Computed values

Rh_Mo in a-MoN, site-averaged | RPBE on r²SCAN geometries (remark: not checked against measurements; a learned potential made the glass; sites were chosen for an easy hop of the host's atom) | barrier to hop into a neighbouring Mo vacancy: 0.78 eV
Ta_Mo in a-MoN, site-averaged | r2SCAN meta-GGA (remark: not checked against measurements; a learned potential made the glass; sites were chosen for an easy hop of the host's atom) | barrier to hop into a neighbouring Mo vacancy: 1.03 eV